With HSE06 on r2SCAN geometries, we obtain for a Ga atom (neighbours O at 1.85 and 1.88 Å; H at 1.71 Å; nearest metal Ga at 3.01 Å; 1.71 Å from the defect) with the most spin in its sphere at an O vacancy holding one H (charge 0; as H on metal; the missing O was bonded to 3 Ga; nearest metals Ga at 1.9 Å, Ga at 2.2 Å, Ga at 2.3 Å, Ga at 3.0 Å and Ga at 3.5 Å) in amorphous-phase Ga₂O₃ (remark: not checked against measurements; a learned potential made the glass; this method's Ga and In couplings were 30 to 70% too small in two measured radicals; the isotropic part lacks core polarization; this form is never the stable one in HSE06) a ⁶⁹Ga isotropic HFC constant of 4361 MHz, a ⁶⁹Ga hyperfine tensor eigenvalue closest to zero of 4279 MHz, an intermediate-magnitude principal component of the gallium-69 hyperfine interaction of 4283 MHz and a gallium-69 principal hyperfine parameter A of largest magnitude of 4519 MHz.

With r²SCAN, we obtain for a Ga atom (neighbours O at 1.79, 1.84, 1.87 and 1.89 Å; nearest metal Zn at 2.80 Å; 6.04 Å from the defect) at an O vacancy holding one H (charge 0; as H on metal; the missing O was bonded to 1 Ga and 3 Zn; nearest metals Zn at 1.7 Å, Zn at 2.0 Å, Ga at 2.2 Å, Zn at 2.7 Å and Zn at 3.0 Å) in a-GaZnO (Ga:Zn = 1:1) (remark: not checked against measurements; a learned potential made the glass; it may ionize in a larger cell; this method's Ga and In couplings were 30 to 70% too small in two measured radicals; the isotropic part lacks core polarization; this form is never the stable one in HSE06) a ⁶⁹Ga isotropic HFC constant of 91.9 MHz, a ⁶⁹Ga hyperfine tensor eigenvalue closest to zero of 90.0 MHz, an intermediate-magnitude principal component of the gallium-69 hyperfine interaction of 90.3 MHz and a gallium-69 principal hyperfine parameter A of largest magnitude of 95.3 MHz.